DFT results

## monoclinic UNa₂SiO₆ (001) surface (P2₁/m, monoclinic), on: anion
DFT-r2SCAN results
adsorption energy of H on an anion: -0.22 eV

## triclinic ordered Hf₀.₅Ti₀.₅O₂ (001) surface (P1̄, triclinic)
DFT-r2SCAN results
adsorption energy of H on an anion: 0.58 eV